crystal & system & method & remark & result \\
\hline
bare Ru(0001) & O atom (bonded to O, and to 2 Ru of the surface) of intact adsorbed O2, coverage 0.99 per nm² & PBEsol ΔSCF on r²SCAN+rVV10 geometries & at best metastable, as a reacted form is lower & O 1s core-level binding energy relative to E$_{F}$ (calibrated against one experimental peak) 531.33 eV \\
bare, unpassivated (111) Cu$_{2}$O & - & PBEsol ΔSCF on r²SCAN+rVV10 geometries & its lab check passed, but had no case like this; another termination may be more stable; the surface is metastable, as it has a lower form & O 1s core-level binding energy of an interior atom about 4 Å below the surface (relative to vacuum, calibrated against one experimental peak) 536.01 eV \\
silanol-terminated SiO$_{2}$ (α-cristobalite, (101) face) with 4.9 single ≡Si–OH sites per nm² & O atom (in H3O3Si; bonded to O and Si) of the adsorbed product of the step O-SiH3* + O3 → O-SiH2(OOOH)* (earlier: SiH3(NiPr2) binds at O-H and loses NiPr2 as HNiPr2), coverage 0.61 per nm² & HSE06 ΔSCF on r²SCAN+rVV10 geometries & its lab check passed, but had no case like this; the product may have lower forms & O 1s binding energy (referenced to the vacuum level of the adsorbate-free surface, calibrated to one measured line) 538.94 eV; O 1s relative binding energy (substrate line set to zero) 0.98 eV \\
hydroxylated monoclinic HfO2(-111), with 2.3 terminal OH and 2.3 bridging OH per nm² & surface O atom (bonded to H and Hf, and to Al of the adsorbate; accepting an H bond from O; level with the adsorbate-free surface's top heavy atom) beside intact adsorbed AlMe2(OiPr), coverage 0.76 per nm² & HSE06 ΔSCF on r²SCAN+rVV10 geometries & its lab check passed, but had no case like this & O 1s binding energy (referenced to the vacuum level of the adsorbate-free surface, calibrated to one measured line) 537.35 eV; O 1s relative binding energy (substrate line set to zero) 2.15 eV \\
amorphous HfO$_{2}$ layer between (001)-oriented TaN electrodes & O atom (bonded to 3 Hf at 2.07 to 2.21 Å; 4.2 Å into the amorphous HfO2 from the electrode's outer plane) in a stack & LAK ΔSCF on r²SCAN geometries & atoms' shifts narrowly missed their lab check; one small model of the interface; the oxide's binding energies are probably too high & O 1s core-level binding energy referenced to E$_{F}$ and calibrated against one experimental peak 531.56 eV \\
(2×1)-reconstructed Si(100) surface with each dimer atom capped by one H & O atom (in C5H3F6O2; bonded to H and C; donating an H bond to O) of reacted hexafluoroacetylacetone (enol) (turned into C5H3F6O2 (with H from the slab, on Si)), coverage 0.85 per nm² & HSE06 ΔSCF on r²SCAN+rVV10 geometries & its lab check passed, but had no case like this; other products may be lower & O 1s binding energy (referenced to the vacuum level of the adsorbate-free surface, calibrated to one measured line) 538.09 eV \\
(111)-oriented TiN with O on every N site of the next growth layer and H attached to one of every three such O atoms & surface O atom (bonded to 3 Ti; accepting an H bond from N; 0.1 Å below the adsorbate-free surface's top heavy atom) beside reacted NEt3 (turned into C6H16N (with H from the slab, with no bond to the surface)), coverage 1.08 per nm² & RPBE ΔSCF on r²SCAN+rVV10 geometries & its lab check passed, but had no case like this; an idealized termination; other products may be lower; the hole is probably overscreened in this small cell & O 1s core-level binding energy relative to E$_{F}$ (calibrated against one experimental peak) 530.34 eV \\
amorphous HfO$_{2}$ sandwiched between two Ru(0001) electrodes & O atom (bonded to 4 Hf at 2.18 to 2.33 Å; 2.2 Å from the defect's centre; 4.6 Å into the amorphous HfO2 from the electrode's outer plane) at an O vacancy (3.3 Å into the amorphous HfO2 from the electrode's outer plane) in a stack & PBEsol ΔSCF on r²SCAN geometries & atoms' shifts narrowly missed their lab check; one small model of the interface; the stack has a lower, rebuilt form; the oxide's binding energies are probably too high & O 1s core-level binding energy referenced to E$_{F}$ and calibrated against one experimental peak 531.17 eV \\
Si0.5Ge0.5(100), with OH on each dimer's Si and H on its Ge, on alternate sides of the row & O atom (in CO2; bonded to C, and to Si of the surface) of reacted CO2 (inserted into a surface Ge-Si bond), coverage 0.82 per nm² & HSE06 ΔSCF on r²SCAN+rVV10 geometries & one random arrangement of the alloy; other products may be lower & O 1s binding energy (referenced to the vacuum level of the adsorbate-free surface, calibrated to one measured line) 536.60 eV \\
amorphous Al2O3 with 7.2 F per nm² & surface O atom (bonded to 3 Al; 3.7 Å below the adsorbate-free surface's top heavy atom) beside intact adsorbed AlMe3, coverage 0.90 per nm² & r²SCAN ΔSCF on r²SCAN+rVV10 geometries & its lab check passed, but had no case like this; one small patch, and a learned potential made the glass; the surface is metastable, as it has a lower form; partly dissociated, with a bond stretched by over 18%; at best metastable, as a reacted form is lower; a bond of the surface opens & O 1s binding energy (referenced to the vacuum level of the adsorbate-free surface, calibrated to one measured line) 537.47 eV; O 1s relative binding energy (substrate line set to zero) -0.25 eV; O 1s core-level shift excluding final-state screening, relative to the same line of the substrate -0.36 eV; final-state relaxation term in BE(O 1s) − BE(substrate O 1s) 0.11 eV \\
gaseous nitrous oxide (N2O) & O atom (bonded to N), isolated molecule & RPBE ΔSCF on r²SCAN+rVV10 geometries & - & O 1s core ionization energy (vacuum-level reference, calibrated using one measured peak) 541.64 eV; XPS chemical shift of O 1s vs. O bonded to 2 H in H$_{2}$O(g) 1.74 eV \\
bare amorphous InGaZnO4 & surface O atom (bonded to Ga, and to Mo of the adsorbate; 0.2 Å below the adsorbate-free surface's top heavy atom) beside intact adsorbed MoF6, coverage 0.86 per nm² & PBEsol ΔSCF on r²SCAN+rVV10 geometries & its lab check passed, but had no case like this; one small patch, and a learned potential made the glass; partly dissociated, with a bond stretched by over 18%; a bond of the surface opens; less sure, as electrons probably drifted into a level that the hole pulls down & O 1s binding energy (referenced to the vacuum level of the adsorbate-free surface, calibrated to one measured line) 538.00 eV; O 1s relative binding energy (substrate line set to zero) 1.91 eV \\
(2×2)-O_fcc/Ir(111) at θ_O = 0.25 & surface O atom (bonded to Ir, and to W of the adsorbate; 0.8 Å above the adsorbate-free surface's top heavy atom) beside intact adsorbed WF6, coverage 0.98 per nm² & PBEsol ΔSCF on r²SCAN+rVV10 geometries & its lab check passed, but had no case like this; partly dissociated, with a bond stretched by over 18%; a bond of the surface opens & O 1s core-level binding energy relative to E$_{F}$ (calibrated against one experimental peak) 530.38 eV \\
bare, unpassivated (110) RuAl & O atom (bonded to H, and to Al and 2 Ru of the surface) of intact adsorbed OH, coverage 1.00 per nm² & PBEsol ΔSCF on r²SCAN+rVV10 geometries & its lab check passed, but had no case like this & O 1s core-level binding energy relative to E$_{F}$ (calibrated against one experimental peak) 532.28 eV \\
HfO2/SiO2 on Si(001) (model 2) & mean line of the regular O atoms inside the amorphous HfO2 in a stack & r²SCAN ΔSCF on HSE06 geometries & one small model of the interface; includes this model's interface dipole & O 1s binding energy relative to the Si valence band maximum, calibrated to one experimental peak 530.77 eV \\
structurally distorted (100)-oriented cubic TaN with a bare surface & O atom (bonded to H and C, and to Ta of the surface; donating an H bond to O) of intact adsorbed hexafluoroacetylacetone (enol), coverage 0.65 per nm² & RPBE ΔSCF on r²SCAN+rVV10 geometries & its lab check passed, but had no case like this; the thin slab distorts; the surface is metastable, as it has a lower form; the slab is probably too thin, so it may be 0.4 eV off & O 1s core-level binding energy relative to E$_{F}$ (calibrated against one experimental peak) 533.67 eV \\
bare Mo(110) & O atom (in ClMoO2; bonded to Mo, and to 3 Mo of the surface; one of 2 alike) of reacted MoO2Cl2 (split into ClMo (on Mo), 2 × O (on Mo) and Cl (on Mo)), coverage 0.89 per nm² & RPBE ΔSCF on r²SCAN+rVV10 geometries & its lab check passed, but had no case like this; other products may be lower & O 1s core-level binding energy relative to E$_{F}$ (calibrated against one experimental peak) 530.59 eV \\
Mo(110)/a-SiO$_{2}$/Mo(110) stack with 1.8 extra O atoms per nm² & O atom (bonded to 2 Si at 1.62 to 1.63 Å with an angle of 126°; 4.2 Å into the amorphous SiO2 from the electrode's outer plane) in a stack & r²SCAN ΔSCF & atoms' shifts narrowly missed their lab check; one small model of the interface; the stack has a lower, rebuilt form; the oxide's binding energies are probably too high & O 1s core-level binding energy referenced to E$_{F}$ and calibrated against one experimental peak 532.48 eV \\
hydroxyl-terminated hexagonal La$_{2}$O$_{3}$(0001) with a surface OH density of 10.0 nm⁻² & surface O atom (bonded to H and 3 La; 0.3 Å below the surface's top heavy atom; one of 10 alike) & PBEsol ΔSCF on r²SCAN+rVV10 geometries & its lab check passed, but had no case like this; one of several forms of this termination; the surface is metastable, as it has a lower form; a little less sure, as it converged slowly & O 1s core ionization energy (vacuum-level reference, calibrated using one measured peak) 534.68 eV \\